DFT results

compound & space group & case & functional & remark & result \\
\hline
isolated Si⁰–Cs⁰ atom pair & - & lowest electronic state found, positive if the Cs end is positive & scalar-relativistic r²SCAN & - & dipole moment with the atoms 0.25 Å apart 1.24 D; dipole moment with the atoms 0.3 Å apart 0.19 D; dipole moment with the atoms 0.35 Å apart -3.55 D; dipole moment with the atoms 0.4 Å apart -2.75 D; dipole moment with the atoms 0.45 Å apart -1.92 D; dipole moment with the atoms 0.5 Å apart -2.35 D \\
gaseous NbS2⁻ & - & anion of: niobium disulfide & ωB97M-V//ωB97X-D3(BJ) & - & spin multiplicity of the ground state 3 \\
loss of one H atom from adsorbed CH$_{2}$C(CH)CH$_{2}$ to the Ru(0001) surface, leaving CH$_{2}$C(C)CH$_{2}$* and H* & - & - & rev-vdW-DF2 & not checked against measurements & reaction energy E$_{rxn}$, non-interacting separate adsorbates -0.33 eV \\
a 4-layer stack of WS2 in AbA BaB AbA BaB stacking & - & sites lettered from the bottom, anions in capitals & rev-vdW-DF2 & not checked against measurements & interlayer distance between the facing atomic planes of layers 1 and 2 from the bottom 3.056 Å; interlayer distance between the facing atomic planes of layers 2 and 3 from the bottom 3.055 Å; interlayer distance between the facing atomic planes of layers 3 and 4 from the bottom 3.056 Å \\
isolated N⁰–Te⁰ atom pair & - & lowest electronic state found, classical scattering by the repulsive part of the potential, by centre-of-mass energy & scalar-relativistic r²SCAN & not checked against measurements & momentum-transfer cross section at 100 eV 3.10 Å²; momentum-transfer cross section at 300 eV 1.78 Å²; momentum-transfer cross section at 1000 eV 0.857 Å²; momentum-transfer cross section at 3000 eV 0.380 Å² \\
4H-SiC & - & Nb substituting for Si (Nb$_\text{Si}$), 4H polytype, quasi-cubic (k) Si site, charge +1, no free-carrier scattering, 1e20 defects/cm³ & r²SCAN + T-matrix and Boltzmann transport & this method missed its lab check on dopants that give free carriers & mean phonon-defect scattering rate at 2 THz (mass perturbation only) 0.46 ns⁻¹; mean phonon-defect scattering rate at 3 THz (mass perturbation only) 3.1 ns⁻¹; mean phonon-defect scattering rate at 4 THz (mass perturbation only) 16 ns⁻¹; mean phonon-defect scattering rate at 6 THz (mass perturbation only) 300 ns⁻¹; mean phonon-defect scattering rate at 8 THz (mass perturbation only) 95 ns⁻¹; mean phonon-defect scattering rate at 12 THz (mass perturbation only) 59 ns⁻¹ \\
W & Im-3m & vacancy (V$_\text{W}$) & PBEsol & this method missed its lab check & Ω$_{rel}$ -5.7 Å3; dE_f/dε for biaxial strain in the (110) plane, tension positive 135 meV/%; dE_f/dε (uniaxial stress ∥ [100], tensile ε > 0) 52 meV/% \\
amorphous HfO$_{2}$ film with Ti$_{3}$AlC(001) top and bottom electrodes & - & O atom (bonded to 3 Hf at 2.13 to 2.25 Å and 1 Ti at 2.31 Å; 2.4 Å into the amorphous HfO2 from the electrode's outer plane) in a stack & LAK ΔSCF on r²SCAN geometries & atoms' shifts narrowly missed their lab check; one small model of the interface; the stack's own moments are left out; the oxide's binding energies are probably too high & O 1s binding energy relative to the Fermi level, calibrated to one measured line 531.29 eV \\